Calculated properties

We ran r2SCAN on Ga₄MgLi (P6̄m2, #187) and found that its formation energy from the elements is -0.23 eV/atom.

When GaHf₂ (P6₃/mmc, #194) is calculated with r2SCAN, the mean Hf Bader volume is 17.8 Å³ and the mean Ga Bader volume is 22.1 Å³.

When GdFrPo₂ (R3̄m, #166) is calculated with HSE06, the theoretical Eg^dir is 1.75 eV.

When BaIr4B4 (P42/n) is calculated with r2SCAN, the elastic shear modulus is 89.4 GPa, the Young's modulus is 236 GPa, the Poisson coefficient is 0.32, the volumetric mass density is 13 g/cm³, the bulk modulus (K) is 215 GPa and the universal anisotropy index A^U is 0.17.

We ran r2SCAN on AgCu₃Mg₄ (P4/mmm, #123) and found that its volume-normalized absorption cross section of a small nanosphere in water (400–700 nm) is 12 μm²/μm³ and its volume-normalized absorption cross section of a small nanosphere in water (700–1350 nm) is 3.0 μm²/μm³.

We ran r2SCAN on Sn₂AlZr₆ (P6̄2m, #189) and found that its lightness (L*) is 73, its color coordinate a* is 7, its CIELAB yellow-blue coordinate b* is 1 and its CIELAB chroma C* is 8.

We ran r2SCAN on MoWV₃ (C2/m, #12) and found that its lightness (L*) is 81, its color coordinate a* is -1, its CIELAB yellow-blue coordinate b* is 2 and its CIELAB chroma C* is 2.

We ran r2SCAN+rVV10 on PtY₄Te₂Se (P2/m, #10) and found that its plasma frequency is 2.41 eV, its root-mean-square Fermi velocity is 3.44 ×10⁵ m/s, its ρ·λ is 31.6 ×10⁻¹⁶ Ω m², its plasma frequency along the direction where it is lowest is 2.01 eV, its maximum plasma energy ħω_p is 2.72 eV and its ρλ product along the best axis is 25.2 ×10⁻¹⁶ Ω m².

When ZnAgF₃ (Pm3̄m, #221) is calculated with r2SCAN, the Ag 4d orbital occupancy per atom is 10, the normalized first moment of the occupied Ag 4d projected density of states about the VBM is -0.73 eV, the Zn 3d orbital occupancy per atom is 9.9, the normalized first moment of the occupied Zn 3d projected density of states about the VBM is -3.27 eV, the F 2p orbital occupancy per atom is 5.8 and the normalized first moment of the occupied F 2p projected density of states about the VBM is -3.31 eV.

When Pd₄LaBa₅ (C2/m, #12) is calculated with r2SCAN, the Ba 5d projected DOS at the Fermi level (states/eV per Ba atom) is 0.60, the La 5d projected DOS at the Fermi level (states/eV per La atom) is 0.58, the La 4f projected DOS at the Fermi level (states/eV per La atom) is 0.070 and the Pd 4d projected DOS at the Fermi level (states/eV per Pd atom) is 0.035.

We ran r2SCAN on PtLaCa (P4/mmm, #123) and found that its theoretical electronic band gap is 0.00 eV.

When Y₈S₇ (Fm3̄m, #225) is calculated with r2SCAN, the bulk modulus is 90 GPa.

We ran r2SCAN on Rh₄Ni₂Sc₂C (I4/mmm, #139) and found that its ε2^inter(0.5 eV) is 39, its ε2^inter(0.75 eV) is 26, its ε2^inter(1 eV) is 20, its ε2^inter(1.25 eV) is 29, its ε2^inter(1.5 eV) is 32 and its ε2^inter(2 eV) is 28.

We ran r2SCAN+U on Mn₂LiKF₆ (R3, #146) and found that its formation energy from the elements is -2.98 eV/atom.

We ran r2SCAN on Pt₂Ba₃ (P3̄m1, #164) and found that its distance between the nearest barium and platinum atoms is 3.20 Å.

We ran r2SCAN+rVV10 on Cs3CaHg2Br9 (P-3m1) and found that its mean Cs Bader volume is 40.5 Å³, its mean Ca Bader volume is 13.2 Å³, its mean Hg Bader volume is 20.3 Å³ and its mean Br Bader volume is 38.6 Å³.